Mn6ZnGeN2 [No. 123], neutral Zn antisite on the Ge site, 40-atom cell, from the pure elements | SevenNet-0 (machine-learned potential) | formation enthalpy 0.70 eV
TiHf2NbO8 [No. 65], neutral O monovacancy (next to 2 Hf and 1 Nb), 24-atom cell, from the pure elements | SevenNet-l3i5+D3(BJ) (machine-learned potential) | formation enthalpy 6.42 eV
Mg6Ag2Ga [No. 164], neutral Mg monovacancy (next to 4 Ag and 10 Mg), 36-atom cell, from the pure elements | hybrid DFT (HSE06) (remark: doubtful: it includes the strain energy of another functional's geometry) | formation enthalpy 0.11 eV
Cs2AuSb [Cmcm], neutral Sb vacancy, 32-atom cell, from the pure elements | MS-PBEl (remark: doubtful: it includes the strain energy of another functional's geometry) | formation enthalpy 2.64 eV
RuRhAl2 [No. 225], neutral Rh monovacancy, 32-atom cell, from the pure elements | r2SCAN-L (remark: doubtful: it includes the strain energy of another functional's geometry) | formation enthalpy 2.83 eV
NbWMo2C2 [No. 4], neutral Mo monovacancy (site 1 of 2), 24-atom cell, from the pure elements | DFT (r2SCAN) | formation enthalpy 3.02 eV
Ti3V2C5 [No. 12], neutral vanadium monovacancy, 30-atom cell, from the pure elements | DFT (PBEsol) | formation enthalpy 7.01 eV
Ti4Ir3 [No. 2], neutral Ti monovacancy (site 5 of 5), 28-atom cell, Ti-rich | DFT-LDA (remark: doubtful: it includes the strain energy of another functional's geometry) | formation enthalpy 3.28 eV
Hf2CoAl8 [No. 123], neutral Al monovacancy (site 1 of 3), 33-atom cell, from the pure elements | hybrid DFT (HSE06) (remark: doubtful: it includes the strain energy of another functional's geometry) | formation enthalpy 1.26 eV
Cu9ZnGa2 [P4/mmm], neutral Zn-on-Cu antisite (site 1 of 4), 48-atom cell, from the pure elements | r2SCAN+rVV10 | formation enthalpy -0.02 eV
MgCdZn4S6 [No. 146], neutral S monovacancy (next to 1 Cd, 1 Mg and 2 Zn), 48-atom cell, from the pure elements | r2SCAN+rVV10 | formation enthalpy 3.42 eV
LaTeO4F [No. 12], neutral Te monovacancy, 28-atom cell, from the pure elements | MACE-MPA-0 (machine-learned potential) | formation enthalpy 5.67 eV
Ta6NbN7 [No. 38], neutral N self-interstitial, 28-atom cell, from the pure elements | DFT (PBEsol) | formation enthalpy 4.90 eV
B5N3P2 [No. 160], neutral P antisite on the N site (site 1 of 3), 40-atom cell, from the pure elements | DFT (PBEsol) | formation enthalpy 1.57 eV
Sc2Al3N5 [No. 44], neutral Al monovacancy (site 1 of 2), 50-atom cell, from the pure elements | SevenNet-0 (machine-learned potential) | formation enthalpy 8.49 eV
Ni3Sn2Sb2 [P1], neutral Ni vacancy (next to 2 Ni, 3 Sb and 3 Sn), 35-atom cell, from the pure elements | hybrid DFT (HSE06) (remark: doubtful: it includes the strain energy of another functional's geometry) | formation enthalpy 1.01 eV
La2RhAl4Ge2 [No. 12], neutral H interstitial, 36-atom cell, from the pure elements | hybrid DFT (HSE06) (remark: doubtful: it includes the strain energy of another functional's geometry) | formation enthalpy -0.55 eV
Ca5As4P4 [No. 12], neutral As monovacancy, 26-atom cell, from the pure elements | PET-OMat-S+D3(BJ) (machine-learned potential) | formation enthalpy 1.45 eV
Zr7In [No. 225], neutral Zr antisite on the In site, 32-atom cell, In-rich | DFT (r2SCAN) | formation enthalpy 1.10 eV
ScGaAlN3 [No. 36], neutral N monovacancy (next to 2 Al and 2 Ga), 24-atom cell, from the pure elements | DFT (r2SCAN) | formation enthalpy 4.72 eV
BiNO4 [Aem2], neutral O vacancy (site 1 of 3), 48-atom cell, from the pure elements | DFT (PBEsol) (remark: doubtful: it includes the strain energy of another functional's geometry) | formation enthalpy 3.62 eV
ZrTi3C2 [No. 164], neutral Ti monovacancy, 36-atom cell, from the pure elements | DFT (r2SCAN) | formation enthalpy 4.39 eV
EuSeO3Cl [No. 62], neutral Se antisite on the Cl site, 24-atom cell, from the pure elements | hybrid DFT (HSE06) (remark: doubtful: it includes the strain energy of another functional's geometry) | formation enthalpy 3.05 eV
TaW3SSe7 [No. 8], neutral Se monovacancy (site 3 of 7), 24-atom cell, from the pure elements | rVV10 | formation enthalpy 2.33 eV